First-principles data

Compound  Space group  System  Functional  Remark  Result
monoclinic HfO2  P21/c  Au-for-Hf substitution, N↑ − N↓ equivalent to 1 μB at q = 0 and 0 μB at q = -1  HSE  one charge is never the lowest (negative U); from an extrapolated curve; such barriers missed their lab check, and real ones can be far lower  Marcus capture barrier (electron capture at charge 0) 1.95 eV
3C-SiC  F-43m  Ni on Si's site, net spin 1 μB at charge +1 and 2 μB at charge 0  HSE  such barriers missed their lab check, and real ones can be far lower  Marcus capture barrier (electron capture at charge +1) 1.88 eV; Marcus capture barrier (hole capture at charge 0) 0.04 eV
Si  -  interstitial Hf atom, N↑ − N↓ equivalent to 2 μB at q = +2 and 3 μB at q = +1  r²SCAN  the spin is unsure; such barriers missed their lab check, and real ones can be far lower  Marcus capture barrier (electron capture at charge +2) 1.39 eV; Marcus capture barrier (hole capture at charge +1) 0.00 eV
β-Si3N4  -  native Si interstitial, N↑ − N↓ equivalent to 0 μB at q = +2 and 1 μB at q = +1  HSE  other motions may carry the capture; such barriers missed their lab check, and real ones can be far lower  Marcus capture barrier (hole capture at charge +1) 0.73 eV
wurtzite GaN  P63mc  interstitial F, net spin 1 μB at charge 0 and 0 μB at charge -1  HISS  one charge is never the lowest (negative U); from an extrapolated curve; such barriers missed their lab check, and real ones can be far lower  Marcus capture barrier (electron capture at charge 0) 0.15 eV; classical capture barrier from the configuration-coordinate curves (hole capture at charge -1) 0.07 eV; Marcus capture barrier (hole capture at charge -1) 0.06 eV
alpha-quartz SiO2  P3221  P-for-O substitution, μ_tot(q = +2) = 1 μB, μ_tot(q = +1) = 2 μB, q = +1 in a metastable atomic configuration  DD-r2SCAN  it has rearranged away from the named sites; the carrier changes its orbital on the way; one vibration describes it poorly; such barriers missed their lab check, and real ones can be far lower  Marcus capture barrier (electron capture at charge +2) 1.49 eV
alpha-Al2O3  R-3c  Pd-for-Al substitution, N↑ − N↓ equivalent to 1 μB at q = 0 and 2 μB at q = -1  DD-r2SCAN  such barriers missed their lab check, and real ones can be far lower  Marcus capture barrier (hole capture at charge -1) 1.17 eV
bixbyite In2O3  -  Be-for-In substitution, at the In site with 6 O neighbors (average distance 2.19 Å), spin moment 1 μB in the 0 charge state and 0 μB in the -1 charge state  r²SCAN  the same atoms are lower as another defect; from an extrapolated curve; such barriers missed their lab check, and real ones can be far lower  Marcus capture barrier (electron capture at charge 0) 0.08 eV
diamond-cubic Ge  Fd-3m  vacancy of Ge next to interstitial H, net spin 0 μB at charge -1 and 1 μB at charge -2  HSE  the spin is unsure; such barriers missed their lab check, and real ones can be far lower  Marcus capture barrier (electron capture at charge -1) 0.43 eV